When the (10-19) surface of ScCuSb (P63mc) is calculated with PBEsol, the surface energy σ is 1.27 J m-2.